Calculated properties

| compound | space group | system | functional | remark | formation energy [eV] |
|---|---|---|---|---|---|
| Cs2LuAgCl6 (cesium lutetium silver chloride) | Fm-3m | neutral chlorine-site vacancy, 40-atom supercell, elemental reference states | DFT-HSE06 | doubtful: it includes the strain energy of another functional's geometry | 3.75 |